Simulation summary

RPBE on r²SCAN+rVV10 geometries predicts that a ferroelectric Pca2_1 HfO2(001) film sandwiched between W(110) electrodes under short-circuit conditions (8 cation layers thick, bcc W strained to match the film, single domain with abrupt interfaces, polarization relative to cubic fluorite) (remark: not checked against measurements) has an out-of-plane electric field in the film (negative when opposite to the polarization) of 2.6 MV/cm.
PBEsol on r²SCAN+rVV10 geometries predicts that a wurtzite AlN(0001) capacitor with short-circuited Pt(111) electrodes (8 cation planes thick, fcc Pt strained to fit the film, abrupt single-domain model, with 2/3 N added for each outermost cation at its top interface, polarized toward the top interface) (remark: not checked against measurements; an electrode reconstructed) has an out-of-plane electric field in the film (negative when opposite to the polarization) of -1.2 MV/cm.
r²SCAN+rVV10 predicts that a zero-bias (short-circuit) capacitor with Ni(001) contacts on both faces of a P42/nmc ZrO2(100) layer (8 cation planes, clamped to the polar-phase lattice, pseudocubic indexing, fourfold axis in-plane along the polar phase's long axis, fcc nickel electrodes lattice-matched to the film, ideally abrupt, monodomain) (remark: not checked against measurements) has an absolute value of the out-of-plane field Ez in the film of 0.0 MV/cm.
PBEsol on r²SCAN+rVV10 geometries predicts that polar o-phase (Pca21) HfO2(001) with RuAl(110) top and bottom contacts shorted together (MFM stack with abrupt interfaces, single-domain FE of 8 cation layers, CsCl-type RuAl strained to the FE lattice, P counted from nonpolar cubic fluorite) (remark: not checked against measurements) has an out-of-plane electric field in the film (negative when opposite to the polarization) of 3.6 MV/cm.
TASK on r²SCAN+rVV10 geometries gives a shorted capacitor of wurtzite Al0.67Sc0.33N (0001) between Pt(111) electrodes (8 cation planes thick, ordered alloy with zigzag chains of the rarer cation, fcc Pt strained to fit the film, abrupt single-domain model, with Sc in place of all the outermost cations at its top interface, polarized toward the top interface) (remark: not checked against measurements) an out-of-plane electric field in the film (negative when opposite to the polarization) of 6.7 MV/cm.
LDA on r²SCAN+rVV10 geometries gives a shorted capacitor of tetragonal (P4mm) PbTiO3 (001) between Cr(001) electrodes (16 cation planes thick, ending in TiO2 below and PbO above, bcc Cr strained to fit the film, abrupt single-domain model, polarized away from the top interface) (remark: not checked against measurements; sensitive to the k-mesh; carriers spilled into the film in r2SCAN+rVV10, so barriers and fields reflect a pinned band edge, not the interface) an out-of-plane electric field in the film (negative when opposite to the polarization) of -0.3 MV/cm.
LDA on r²SCAN+rVV10 geometries gives polar o-phase (Pca21) Hf0.5Zr0.5O2(001) with RuAl(110) top and bottom contacts shorted together (8 cation planes thick, ordered alloy, CsCl-type RuAl strained to fit the film, abrupt single-domain model, polarization counted from cubic fluorite, with 1/2 O removed and 1/2 N added for each outermost cation at its top interface, polarized away from the top interface) (remark: not checked against measurements) an out-of-plane electric field in the film (negative when opposite to the polarization) of 0.1 MV/cm.
RPBE on r²SCAN+rVV10 geometries predicts that a shorted capacitor of tetragonal (P4mm) PbZr0.5Ti0.5O3 (001) between TiN(001) electrodes (17 cation planes thick, ending in PbO, ordered alloy, rock-salt TiN strained to fit the film, abrupt single-domain model) (remark: not checked against measurements; the electrode is strained by up to 5.5%; sensitive to spin; a band edge is near the Fermi level in r2SCAN+rVV10, so carriers may spill into the film) has an out-of-plane electric field in the film (negative when opposite to the polarization) of 1.3 MV/cm.
PBEsol on r²SCAN+rVV10 geometries predicts that a shorted metal-ferroelectric-metal structure of Pca2_1 Hf0.5Zr0.5O2(001) with Ti-terminated TiN(111) as top and bottom electrodes (8 cation planes thick, ordered alloy, rock-salt TiN strained to fit the film, single domain, polarization counted from cubic fluorite, with Si in place of all the outermost cations at its top interface, polarized away from the top interface) (remark: not checked against measurements; an interface reacted; the film became distorted at an interface) has an out-of-plane electric field in the film (negative when opposite to the polarization) of -6.5 MV/cm.
TASK on r²SCAN+rVV10 geometries predicts that a shorted metal-ferroelectric-metal structure of Pca2_1 ZrO2(001) with Ti-terminated TiN(111) as top and bottom electrodes (8 cation planes thick, rock-salt TiN strained to fit the film, abrupt single-domain model, polarization counted from cubic fluorite, with 1/2 O removed for each outermost cation at its top interface, polarized toward the top interface) (remark: not checked against measurements; a band edge is near the Fermi level in r2SCAN+rVV10, so carriers may spill into the film) has an out-of-plane electric field in the film (negative when opposite to the polarization) of -5.2 MV/cm.
TASK on r²SCAN+rVV10 geometries gives a shorted capacitor of wurtzite Al0.67Sc0.33N (0001) between Mo(110) electrodes (8 cation planes thick, ordered alloy with zigzag chains of the rarer cation, bcc Mo strained to fit the film, abrupt single-domain model, with Al in place of all the outermost cations at its top interface, polarized toward the top interface) (remark: not checked against measurements) an out-of-plane electric field in the film (negative when opposite to the polarization) of 2.6 MV/cm.
PBEsol on r²SCAN+rVV10 geometries predicts that a ferroelectric Pca2_1 HfO2(111) film sandwiched between Ru(0001) electrodes under short-circuit conditions (6 cation planes thick, hcp Ru strained to fit the film, abrupt single-domain model, polarization counted from cubic fluorite, with 1/2 H added for each outermost cation at its top interface, polarized toward the top interface) (remark: not checked against measurements) has an out-of-plane electric field in the film (negative when opposite to the polarization) of 0.7 MV/cm.
PBEsol on r²SCAN+rVV10 geometries predicts that a ferroelectric Pca2_1 ZrO2(001) film sandwiched between W(110) electrodes under short-circuit conditions (8 cation planes thick, bcc W strained to fit the film, abrupt single-domain model, polarization counted from cubic fluorite, with 1/2 O added for each outermost cation at its top interface, polarized toward the top interface) (remark: not checked against measurements) has an out-of-plane electric field in the film (negative when opposite to the polarization) of -1.4 MV/cm.
r²SCAN+rVV10 predicts that a shorted metal-ferroelectric-metal structure of Pca2_1 HfO2(001) with Ti-terminated TiB2(0001) as top and bottom electrodes (MFM stack with abrupt interfaces, single-domain FE of 8 cation layers, AlB2-type TiB2 strained to the FE lattice, P counted from nonpolar cubic fluorite) (remark: not checked against measurements) has an out-of-plane electric field in the film (negative when opposite to the polarization) of -2.5 MV/cm.
r²SCAN+rVV10 predicts that FE Hf0.5Zr0.5O2(111) (Pca2_1) between (111)-oriented rhodium plates with no voltage across them (6 cation planes thick, ordered alloy, fcc Rh strained to fit the film, abrupt single-domain model, polarization counted from cubic fluorite, with 1 O removed for each outermost cation at its top interface, polarized toward the top interface) (remark: not checked against measurements) has an out-of-plane electric field in the film (negative when opposite to the polarization) of -3.7 MV/cm.
TASK on r²SCAN+rVV10 geometries gives a ferroelectric Pca2_1 Hf0.5Zr0.5O2(001) film sandwiched between Mo(111) electrodes under short-circuit conditions (thickness 8 cation planes, chemically ordered alloy, bcc-Mo strained in plane to the ferroelectric, atomically sharp interfaces, monodomain, polarization with respect to the cubic fluorite phase) (remark: not checked against measurements; the electrode is strained by up to 6.3%; an electrode reconstructed) an out-of-plane electric field in the film (negative when opposite to the polarization) of 7.0 MV/cm.